Calculated properties

[r2SCAN+rVV10] normal-density SiO₂ continuous random network generated by bond switching, one NH3 molecule, transition state at a single cell's bottleneck: centre to nearest atom of the empty glass 2.46 Å, ring composition 9 Si and 9 O, shortest guest–glass separation H···O 2.33 Å (remark: the glass is a bond-switching model): harmonic wavenumber ν̃ of the highest-frequency guest mode in a rigid glass matrix = 3570 cm⁻¹, rigid-host harmonic frequency ω of guest mode 2 (in descending order of frequency) = 3560 cm⁻¹, 3rd highest harmonic normal-mode frequency of the gas species with the glass network fixed = 3450 cm⁻¹, 4th highest harmonic frequency of the guest (host atoms fixed) = 1660 cm⁻¹, 5th highest harmonic frequency of the guest (host atoms fixed) = 1640 cm⁻¹, 6th highest harmonic frequency of the guest (host atoms fixed) = 1150 cm⁻¹